Computed values

With HSE06@PBE, we obtain for zircon-type LuPO₄ (at 12 gigapascals) a calculated minimum direct band gap of 8.550 eV. When LuPO4 (I41/amd) at ambient pressure is measured, the band gap is 8.27 eV (approximate).
With PBE0, we obtain for rock-salt CaSe [Fm-3m] (-2% biaxial strain in the (001) plane) a calculated minimum direct band gap of 4.583 eV. In experiments on unstrained CaSe (NaCl structure, Fm-3m), the smallest direct gap is 4.9 eV (2 K, at X).
Calculations on antifluorite Na₂S [#225] (+1% biaxial strain parallel to (001)) with DFT-PBEsol yield a calculated minimum direct band gap of 2.367 eV.
With HSE06@PBE, we obtain for Li2ZrN2 [P-3m1] (+2% uniaxial strain along [11-20]) a calculated minimum direct band gap of 3.744 eV.